Simulation summary

transition-state theory on r2SCAN+rVV10 with RPBE's prefactor gives Pt adatom at a close-packed Ni(100) step (remark: this method missed its lab check on barriers) a jump rate per path over the step edge to the lower terrace at 25 °C of 1.9e-15 s⁻¹, a jump rate per path over the step edge to the lower terrace at 100 °C of 5.3e-10 s⁻¹, a jump rate per path over the step edge to the lower terrace at 250 °C of 0.00084 s⁻¹ and a jump rate per path over the step edge to the lower terrace at 400 °C of 2.3 s⁻¹.

transition-state theory on PBEsol gives Zr adatom at a close-packed Rh(100) step (remark: the same calculation in r2SCAN+rVV10 missed its lab check on barriers) a jump rate per path over the step edge to the lower terrace at 25 °C of 1.9e-14 s⁻¹, a jump rate per path over the step edge to the lower terrace at 100 °C of 3.2e-09 s⁻¹, a jump rate per path over the step edge to the lower terrace at 250 °C of 0.0029 s⁻¹ and a jump rate per path over the step edge to the lower terrace at 400 °C of 5.9 s⁻¹.

transition-state theory on PBEsol with r2SCAN+rVV10's prefactor gives a single Pt adatom at a B step (with a triangular microfacet) of Au(111) (remark: the same calculation in r2SCAN+rVV10 missed its lab check on barriers; the adatom is metastable, as it's lower once it enters or rearranges the surface) a jump rate per path over the step edge to the lower terrace at 25 °C of 0.17 s⁻¹, a jump rate per path over the step edge to the lower terrace at 100 °C of 73 s⁻¹, a jump rate per path over the step edge to the lower terrace at 250 °C of 73000 s⁻¹ and a jump rate per path over the step edge to the lower terrace at 400 °C of 3.3e+06 s⁻¹.

transition-state theory on RPBE with PBEsol's prefactor predicts that a single Ag adatom at an A step (with a square microfacet) of Ru(0001) (remark: the same calculation in r2SCAN+rVV10 missed its lab check on barriers) has a jump rate per path over the step edge to the lower terrace at 25 °C of 2.5e+07 s⁻¹, a jump rate per path over the step edge to the lower terrace at 100 °C of 2.2e+08 s⁻¹, a jump rate per path over the step edge to the lower terrace at 250 °C of 2.6e+09 s⁻¹ and a jump rate per path over the step edge to the lower terrace at 400 °C of 1e+10 s⁻¹.

transition-state theory on PBEsol with r2SCAN+rVV10's prefactor gives a single Zn adatom at an A step (with a square microfacet) of Os(0001) (remark: the same calculation in r2SCAN+rVV10 missed its lab check on barriers; only a scale, as the barrier is under 3 kT) a jump rate per path over the step edge to the lower terrace at 25 °C of 2.5e+11 s⁻¹, a jump rate per path over the step edge to the lower terrace at 100 °C of 3.8e+11 s⁻¹, a jump rate per path over the step edge to the lower terrace at 250 °C of 5.9e+11 s⁻¹ and a jump rate per path over the step edge to the lower terrace at 400 °C of 7.6e+11 s⁻¹.

transition-state theory on RPBE with r2SCAN+rVV10's prefactor predicts that Sb adatom at a close-packed Ir(100) step (remark: the same calculation in r2SCAN+rVV10 missed its lab check on barriers) has a jump rate per path over the step edge to the lower terrace at 25 °C of 5.1e-08 s⁻¹, a jump rate per path over the step edge to the lower terrace at 100 °C of 0.00046 s⁻¹, a jump rate per path over the step edge to the lower terrace at 250 °C of 15 s⁻¹ and a jump rate per path over the step edge to the lower terrace at 400 °C of 4700 s⁻¹.

transition-state theory on r2SCAN+rVV10 gives an isolated Ni adatom at the B-type step (triangular microfacet) on Ag(111) (remark: this method missed its lab check on barriers) a jump rate per path over the step edge to the lower terrace at 25 °C of 180000 s⁻¹, a jump rate per path over the step edge to the lower terrace at 100 °C of 4.8e+06 s⁻¹, a jump rate per path over the step edge to the lower terrace at 250 °C of 2e+08 s⁻¹ and a jump rate per path over the step edge to the lower terrace at 400 °C of 1.6e+09 s⁻¹.

transition-state theory on RPBE with PBEsol's prefactor predicts that an isolated Sb adatom at the B-type step (triangular microfacet) on Hf(0001) (remark: the same calculation in r2SCAN+rVV10 missed its lab check on barriers; the program warned about an electronic state) has a jump rate per path over the step edge to the lower terrace at 25 °C of 86 s⁻¹, a jump rate per path over the step edge to the lower terrace at 100 °C of 9200 s⁻¹, a jump rate per path over the step edge to the lower terrace at 250 °C of 1.9e+06 s⁻¹ and a jump rate per path over the step edge to the lower terrace at 400 °C of 3.7e+07 s⁻¹.

transition-state theory on r2SCAN+rVV10 predicts that a single Zn adatom at an A step (with a square microfacet) of Re(0001) (remark: this method missed its lab check on barriers) has a jump rate per path over the step edge to the lower terrace at 25 °C of 3.3e+07 s⁻¹, a jump rate per path over the step edge to the lower terrace at 100 °C of 3.1e+08 s⁻¹, a jump rate per path over the step edge to the lower terrace at 250 °C of 4.1e+09 s⁻¹ and a jump rate per path over the step edge to the lower terrace at 400 °C of 1.7e+10 s⁻¹.

transition-state theory on RPBE with PBEsol's prefactor gives W adatom at a close-packed V(110) step (remark: the same calculation in r2SCAN+rVV10 missed its lab check on barriers; the adatom is metastable, as it's lower once it enters or rearranges the surface) a jump rate per path over the step edge to the lower terrace at 25 °C of 1.5e-19 s⁻¹, a jump rate per path over the step edge to the lower terrace at 100 °C of 2.9e-13 s⁻¹, a jump rate per path over the step edge to the lower terrace at 250 °C of 4.3e-06 s⁻¹ and a jump rate per path over the step edge to the lower terrace at 400 °C of 0.040 s⁻¹.